DFT results

PBE gives monoclinic RuCoSi4 in C2/m a density of states within about 0.4 eV of the Fermi level of 0.352 states/eV per atom.
r²SCAN predicts that orthorhombic Ti3Nb2C2N3 in Imm2 has a density of states within about 0.4 eV of the Fermi level of 0.391 states/eV per atom.
PBEsol predicts that the neutral point defect Cu(W) in tetragonal WMoCuAl5 in P4/mmm (32-atom cell) has a density of states within about 0.4 eV of the Fermi level of 0.229 states/eV per atom.
r²SCAN predicts that hexagonal MnRuAs in P-62m has a density of states within about 0.4 eV of the Fermi level of 0.338 states/eV per atom, a spin polarisation near the Fermi level of -25.22 % and a largest spin moment on one atom of 3.931 μB.
WC gives As substituting for Si (next to 1 Pd and 5 Pt) in Pt3PdGe2Si2 in Pm (25% As) a density of states within about 0.4 eV of the Fermi level of 0.299 states/eV per atom.
PBE gives trigonal WReS3Se in P3m1 a density of states within about 0.4 eV of the Fermi level of 0.364 states/eV per atom.
WC gives the neutral point defect v(O) (next to 3 Fe and 1 Mg) in cubic MgGeFe4O8 in F-43m (28-atom cell) a density of states within about 0.4 eV of the Fermi level of 0.434 states/eV per atom, a spin polarisation near the Fermi level of -68.59 %, a net spin moment of the cell of 33.99 μB and a largest spin moment on one atom of 3.848 μB.
PBEsol predicts that Pd substituting for Ag in B11 ZrAg in P4/nmm (1 in 16) has a density of states within about 0.4 eV of the Fermi level of 0.544 states/eV per atom.
LAK gives orthorhombic Pt4Ag4MgPb3 in Pmm2 a density of states within about 0.4 eV of the Fermi level of 0.454 states/eV per atom.
RPBE predicts that the neutral point defect Si(Ge) (site 2 of 2) in trigonal Si2CGe in P3m1 (32-atom cell) has a density of states within about 0.4 eV of the Fermi level of 0.143 states/eV per atom.
PBE predicts that Zr2CSn MAX phase in P63/mmc has a density of states within about 0.4 eV of the Fermi level of 0.388 states/eV per atom.
PBEsol predicts that the neutral point defect v(B) in cubic LaB6 in Pm-3m (28-atom cell) has a density of states within about 0.4 eV of the Fermi level of 0.177 states/eV per atom.
PBE gives a neutral H vacancy (2-fold site) in K2PdH4 in I4/mmm (35-atom cell) a density of states within about 0.4 eV of the Fermi level of 0.191 states/eV per atom.
optB88-vdW predicts that the point defect Ta(Mo) in cubic MoO3 in Pm-3m (1 in 8) (remark: doubtful) has a density of states within about 0.4 eV of the Fermi level of 0.233 states/eV per atom.
PBEsol gives the point defect Mo(Fe) in tetragonal BaFeCoAs2 in I-4m2 (1 in 5) (remark: doubtful: the average over energy may be far from the value at the Fermi level itself, and can even change the other way) a density of states within about 0.4 eV of the Fermi level of 0.702 states/eV per atom.
PBEsol gives the point defect Sc(Nb) (site 1 of 2) in trigonal Ta3Nb2VC3 in P3m1 (1 in 8) a density of states within about 0.4 eV of the Fermi level of 0.479 states/eV per atom.
PBE predicts that the neutral point defect N(C) (site 1 of 2) in rhombohedral Zr4C3N in R-3m (32-atom cell) has a density of states within about 0.4 eV of the Fermi level of 0.204 states/eV per atom.
PBEsol gives the neutral point defect v(Ti) in cubic TiNbCo4 in F-43m (24-atom cell) a density of states within about 0.4 eV of the Fermi level of 1.419 states/eV per atom.
rSCAN gives the point defect Nb(Ta) (site 1 of 2) in orthorhombic HfTa2ZrSi4 in Pmm2 (under +2% of biaxial strain in the (001) plane ({10-10} on the underlying hexagonal axes), 25% Nb) a density of states within about 0.4 eV of the Fermi level of 0.419 states/eV per atom.
PBE+D3(BJ) gives the neutral point defect v(Se) (site 3 of 4) in orthorhombic TaW3Se8 in Pmm2 (24-atom cell) (remark: doubtful) a density of states within about 0.4 eV of the Fermi level of 0.310 states/eV per atom.
PBE predicts that cubic CoNi3Si8 in Pm-3m (remark: doubtful) has a density of states within about 0.4 eV of the Fermi level of 0.184 states/eV per atom and an energy of mixing from NiSi2 and CoSi2 in the Fm-3m structure of -31.08 meV/atom.
SCAN predicts that Sc substituting for Hf in HfTiSi2 in P21/m (under -0.8% of biaxial strain in the (001) plane (on the ordered crystal's own axes), 25% Sc) has a density of states within about 0.4 eV of the Fermi level of 0.370 states/eV per atom.
LAK predicts that the point defect O(C) (next to 2 Hf, 2 Nb and 2 Ta) in orthorhombic HfTaNb2C4 in Cmmm (25% O) has a density of states within about 0.4 eV of the Fermi level of 0.264 states/eV per atom.
r²SCAN gives Ni3Sn2 in Pnma a density of states within about 0.4 eV of the Fermi level of 0.527 states/eV per atom.
r2SCAN+D4 predicts that the point defect N(O) (3-fold site) in monoclinic BaBiO3 in C2/m (16.7% N) has a density of states within about 0.4 eV of the Fermi level of 0.122 states/eV per atom.
PBE+D3 gives ZnAl2 in P-3m1 a density of states within about 0.4 eV of the Fermi level of 0.378 states/eV per atom.
rev-vdW-DF2 predicts that trigonal TiMoS2Se2 in P3m1 (remark: doubtful) has a density of states within about 0.4 eV of the Fermi level of 0.265 states/eV per atom.
r2SCAN+D3(BJ) gives cubic Li2AuCd in Fm-3m a density of states within about 0.4 eV of the Fermi level of 0.283 states/eV per atom.
optB88-vdW predicts that the point defect Li(Cu) in hexagonal AlCu in P-6m2 (1 in 18) (remark: doubtful) has a density of states within about 0.4 eV of the Fermi level of 0.226 states/eV per atom.
optB88-vdW gives the point defect Sn(Sb) (13-fold site) in tetragonal Co3Ag3Sb2 in P4mm (12.5% Sn) a density of states within about 0.4 eV of the Fermi level of 0.912 states/eV per atom, a spin polarisation near the Fermi level of -38.24 %, a net spin moment of the cell of 13.39 μB and a largest spin moment on one atom of 1.442 μB.
PBEsol predicts that the point defect Si(Al) (10-fold site) in rhombohedral RuCuAl4 in R-3m (1 in 16) has a density of states within about 0.4 eV of the Fermi level of 0.384 states/eV per atom.
PBEsol gives orthorhombic Ti2NbVGe8 in C222 a density of states within about 0.4 eV of the Fermi level of 0.422 states/eV per atom, a highest zone-centre vibration of the computed cell of 307.4 cm⁻¹ and an energy of mixing from TiVGe4 and TiNbGe4 in the F222 structure of 0.515 meV/atom.